Calculated properties

r2SCAN predicts that CrB-type ScSi (space group Cmcm) has a formation energy of -0.87 eV/atom.
In experiments on MgCl2·H2O (Pnma), the formation enthalpy is -231.03 kcal/mol for MgCl2(H2O)1, or -1.6697 eV/atom (298 K). r2SCAN+rVV10 predicts that orthorhombic MgCl2·H2O (space group Pnma, orthorhombic) has a formation energy of -1.70 eV/atom.
r2SCAN+rVV10 predicts that triclinic AgSO4·H2O (space group P-1, triclinic) has a formation energy of -1.07 eV/atom.
r2SCAN predicts that malayaite (CaSnSiO5) has a formation energy of -2.75 eV/atom.
r2SCAN predicts that LiLuSiO4 (space group Pnma) has a formation energy of -3.24 eV/atom.
r2SCAN predicts that rhombohedral Sc2TeSe (space group R3m, rhombohedral) has a formation energy of -1.57 eV/atom.
r2SCAN gives monoclinic ZrTi2Ni2Pd2As4 (space group Pm, monoclinic) a formation energy of -0.81 eV/atom.
r2SCAN+rVV10 predicts that orthorhombic NaLiTe (space group Pnma, orthorhombic) has a formation energy of -1.17 eV/atom.